YAl3N4 (Cm), Ce on Y's site, an ordered alloy
functional: DD-RSH-CAM
r_min(Ce–N), charge state q = +1: 2.09 Å
off-center displacement of Ce (charge state +1): 0.01 Å
r_min(Ce–N), charge state q = 0: 2.19 Å
off-center displacement of Ce (charge state 0): 0.03 Å